Computed values

Calculations on NbOCl2 → NbOCl + Cl (gas phase) with B2GP-PLYP-D3(BJ)//ωB97X-D3(BJ) (remark: not checked against measurements) yield a bond dissociation energy at 0 K of 4.90 eV.

With PBE0-D3(BJ), we obtain for gaseous ZnMe(OH) a molecular dipole of 1.83 D, a HOMO level of -8.07 eV, a calculated E_gap (HOMO-LUMO) of 7.42 eV, a ZPVE of 126.5 kJ/mol, a standard molar entropy at 298 K of 308 J/(mol K) and a harmonic vibrational frequency of the most intense IR band of 691 1/cm.

With r2SCAN meta-GGA, we obtain for the 12 O atoms (those within 4 Å of the defect) at an O vacancy holding one H (charge +1; as H on metal; the missing O was bonded to 3 In and 1 Ga; nearest metals Ga at 1.9 Å, In at 2.5 Å, In at 2.5 Å, In at 2.6 Å and Ga at 3.3 Å) in amorphous InGaZnO4 with a low mass density of 5.53 g cm⁻³ (remark: not checked against measurements; a learned potential made the glass; without the cell's charged background, about 0.2 eV higher per unit of positive charge) an average defect-induced change in the initial-state O 1s binding energy of the same atoms of 0.12 eV.

With transition-state theory with Eckart tunneling on PW6B95-D3(BJ)//ωB97X-D3(BJ), we obtain for gas-phase abstraction from CoCl2 by atomic hydrogen to form CoCl and HCl (remark: not checked against measurements; in ωB97M-V at 300 °C it's limited by collisions, so only an upper bound; overstated, as the saddle lies below the reactants) a common logarithm of the high-pressure limiting rate coefficient in cm³ molecule⁻¹ s⁻¹ at 100 °C of -8.7, a common logarithm of the high-pressure limiting rate coefficient in cm³ molecule⁻¹ s⁻¹ at 200 °C of -8.6, a common logarithm of the high-pressure limiting rate coefficient in cm³ molecule⁻¹ s⁻¹ at 300 °C of -8.6 and a common logarithm of the high-pressure limiting rate coefficient in cm³ molecule⁻¹ s⁻¹ at 400 °C of -8.5.

Calculations on adsorbed H* on the (0001) facet of hexagonal Ru (space group P63/mmc, hexagonal) ((01-19) vicinal, no reconstruction, terraces averaging 10.5 Å in width separated by alternating A- and B-type steps, coverage of one H per 8.1 Å of step, H adsorbed in an fcc hollow at the close-packed A-step with a square microfacet, binding to 1 Ru in the edge row and 2 Ru in the terrace) with DFT (PBEsol) (remark: converged only to about 0.04 eV) yield a work function minus that of the bare surface of 0.00 eV.

With r2SCAN+rVV10 + spin-orbit coupling, we obtain for N interstitial within a freestanding 2H-MoSe2 monolayer (remark: the same atoms are lower as another defect; such values missed their lab check) a charge-state transition level (0/+1) referenced to the VBM of 0.05 eV, a charge-state transition level (0/+1) under the CBM of 1.41 eV, an ε(+1/0) − E_vac of -5.43 eV, a charge-state transition level (−1/0) referenced to the VBM of 1.70 eV, a charge-state transition level (−1/0) under the CBM of -0.24 eV and an ε(0/-1) − E_vac of -3.78 eV.

Calculations on a C atom (bonded to 3 H and N; one of 5 alike) of intact adsorbed HfCp(NMe2)3 on bare (-111) surface of monoclinic ZrO2 (surface concentration Γ = 0.75 nm⁻²) with r2SCAN ΔSCF on r2SCAN+rVV10 geometries (remark: not checked against measurements) yield a ΔBE(C 1s) vs. C bonded to 3 H and 1 N in HfCp(NMe2)3(g) of -0.50 eV, a C 1s XPS binding energy shift due to initial-state effects, relative to C attached to 3 H and N in HfCp(NMe2)3 precursor vapor of 0.70 eV and a final-state component of the C 1s CLS vs C bonded to 3 H and N in HfCp(NMe2)3(g) of -1.20 eV.

Calculations on the gas-phase dissociation Hdmpd⁺ → (CH3)2CCHCCH2 + CH3⁺ (parent molecule: 2,4-dimethyl-1,3-pentadiene) with ωB97M-V//ωB97X-D3(BJ) (remark: not checked against measurements) yield an E_diss at 0 K of 5.58 eV.